Calculated properties

[Boltzmann equation in PET-MAD, on a structure that the potential relaxed and DFT didn't] chalcopyrite MgSiAs2, temperature: 300: relative coherence contribution to the lattice thermal conductivity at 300 K (BTE, machine-learned potential) = 0.55 %, four-phonon scattering fraction for heat-carrying phonons at 300 K (BTE, MLIP) = 10.9 %, phonon mean free path at 50% cumulative lattice thermal conductivity at 300 K (BTE, machine-learning potential) = 253.8 nm, lattice thermal conductivity along the a axis at 300 K from the Boltzmann transport equation with a machine learning interatomic potential = 24.98 W m⁻¹ K⁻¹, lattice thermal conductivity κb at 300 K from BTE calculations with an ML potential = 24.98 W m⁻¹ K⁻¹, κph ∥ c (300 K, BTE, ML potential) = 25.78 W m⁻¹ K⁻¹
[Boltzmann equation in PET-MAD, on a structure that the potential relaxed and DFT didn't] LiMg2AlS4 in I-42m, temperature: 300: relative coherence contribution to the lattice thermal conductivity at 300 K (BTE, machine-learned potential) = 1.04 %, four-phonon scattering fraction for heat-carrying phonons at 300 K (BTE, MLIP) = 8.7 %, phonon mean free path at 50% cumulative lattice thermal conductivity at 300 K (BTE, machine-learning potential) = 102.5 nm, lattice thermal conductivity along the a axis at 300 K from the Boltzmann transport equation with a machine learning interatomic potential = 18.11 W m⁻¹ K⁻¹, lattice thermal conductivity κb at 300 K from BTE calculations with an ML potential = 18.11 W m⁻¹ K⁻¹, κph ∥ c (300 K, BTE, ML potential) = 21.47 W m⁻¹ K⁻¹
[Boltzmann equation in PET-MAD, on a structure that the potential relaxed and DFT didn't] AuCa2P in P21/m, temperature: 300: relative coherence contribution to the lattice thermal conductivity at 300 K (BTE, machine-learned potential) = 7.40 %, four-phonon scattering fraction for heat-carrying phonons at 300 K (BTE, MLIP) = 9.5 %, phonon mean free path at 50% cumulative lattice thermal conductivity at 300 K (BTE, machine-learning potential) = 35.1 nm, lattice thermal conductivity along the a axis at 300 K from the Boltzmann transport equation with a machine learning interatomic potential = 2.27 W m⁻¹ K⁻¹, lattice thermal conductivity κb at 300 K from BTE calculations with an ML potential = 2.30 W m⁻¹ K⁻¹, κph ∥ c (300 K, BTE, ML potential) = 2.16 W m⁻¹ K⁻¹
[Boltzmann equation in PET-MAD, on a structure that the potential relaxed and DFT didn't] InCdCuCs2S4 in Cc, temperature: 300: relative coherence contribution to the lattice thermal conductivity at 300 K (BTE, machine-learned potential) = 24.13 %, four-phonon scattering fraction for heat-carrying phonons at 300 K (BTE, MLIP) = 13.9 %, phonon mean free path at 50% cumulative lattice thermal conductivity at 300 K (BTE, machine-learning potential) = 14.0 nm, lattice thermal conductivity along the a axis at 300 K from the Boltzmann transport equation with a machine learning interatomic potential = 0.50 W m⁻¹ K⁻¹, lattice thermal conductivity κb at 300 K from BTE calculations with an ML potential = 0.60 W m⁻¹ K⁻¹, κph ∥ c (300 K, BTE, ML potential) = 0.60 W m⁻¹ K⁻¹